Computed values

amorphous In-Zn-O with In:Zn = 1:1, O atom (bonded to 3 In and 1 Zn; 2.71 Å from the defect) at an O vacancy holding two H (charge +2; as one H on metal and a hydroxyl; the missing O was bonded to 3 In; nearest metals In at 1.9 Å, In at 2.3 Å, In at 2.7 Å, Zn at 3.3 Å and Zn at 3.4 Å)
functional: DFT (r2SCAN)
remark: not checked against measurements; a learned potential made the glass; includes a lasting rearrangement of the glass; without the cell's charged background, about 0.2 eV higher per unit of positive charge; with the core hole its sign may differ
initial-state oxygen 1s core-electron binding energy minus its mean value in the film without defects: 0.43 eV
O 1s BE shift (initial state only, same atom, defective minus pristine): 0.29 eV

interstitial H near the interface of SiO2 on 4H-SiC(11-20), 4.3 Å into the amorphous SiO2 from interface 1, bonded to 1 O at charge +1, bonded to 1 Si at charge -1, Fermi level at the VBM of 4H-SiC, against H2 molecules
functional: DFT (r2SCAN)
remark: one site in one model; not converged with the cell's size; not checked against measurements
E_form(q = +1): -0.32 eV

unpassivated (110) face of rutile-structured TiO2, ordered monolayer of the phosphonic acid C11H25O3P (R-PO(OH)2 → RPO3H* + H*, R = undecyl, H* on a surface anion), surface density 2.61 molecules per nm², 1 in each cell
functional: rev-vdW-DF2
remark: this kind of calculation missed its lab check; sensitive to the slab's thickness
film thickness from the topmost atom of the uncoated substrate to the topmost atom of the monolayer, ignoring hydrogen: 8.9 Å

amorphous In-Ga-O with In:Ga = 2:1, In atom (bonded to 5 O; 2.64 Å from the defect) at interstitial H (charge +1; as a hydroxyl; nearest metals In at 2.6 Å, In at 2.8 Å, In at 2.8 Å, Ga at 3.3 Å and In at 3.6 Å)
functional: HSE06 on r2SCAN geometries
remark: such values missed their lab check, which had only other elements; a learned potential made the glass
C_Q(¹¹⁵In): 234 MHz